Computed values

According to r²SCAN, ZnO (P63mc) with Nb on 2.08% of the Zn sites (8.8×10²⁰ cm⁻³) (periodic array of neutral dopants, at the undoped r2SCAN lattice, site symmetry m, no spin-orbit coupling) (remark: the same calculation in HSE06 missed its lab check; another form is close in energy, and other methods may prefer it) has a rigid-band optical mass m*_opt along c of the undoped crystal at matched electron density of 0.509 m_0 and an in-plane (⊥ c) electron optical mass for the rigid-band host at equal carrier concentration of 0.530 m_0.
According to HSE06 on r²SCAN geometries, heavily titanium-doped ZnO (P63mc, 2.78% of the zinc replaced, 1.2×10²¹ dopant atoms/cm³) (periodic array of neutral dopants, at the undoped r2SCAN lattice, no spin-orbit coupling) (remark: this method missed its lab check) has a rigid-band optical mass m*_opt along c of the undoped crystal at matched electron density of 0.520 m_0 and an in-plane (⊥ c) electron optical mass for the rigid-band host at equal carrier concentration of 0.540 m_0.
At the TASK on r²SCAN geometries level, InGaZnO4 (R3m) with Sn on 25% of the In sites (3.1×10²¹ cm⁻³) (crystal with Ga and Zn in separate layers, periodic array of neutral dopants, at the undoped r2SCAN lattice, no spin-orbit coupling) (remark: the same calculation in HSE06 missed its lab check) shows a rigid-band optical mass m*_opt along c of the undoped crystal at matched electron density of 1.07 m_0 and an in-plane (⊥ c) electron optical mass for the rigid-band host at equal carrier concentration of 0.549 m_0.
According to TASK on r²SCAN geometries, Si3Ge (P-4m2) with Bi on 4.17% of the Si sites (1.5×10²¹ cm⁻³) (ordered alloy, periodic array of neutral dopants, site beside 2 Si and 2 Ge, at the undoped r2SCAN lattice, site symmetry mm2, no spin-orbit coupling) (remark: the same calculation in HSE06 missed its lab check; another form is close in energy, and other methods may prefer it) has a rigid-band optical mass m*_opt along c of the undoped crystal at matched electron density of 0.487 m_0 and an in-plane (⊥ c) electron optical mass for the rigid-band host at equal carrier concentration of 0.438 m_0.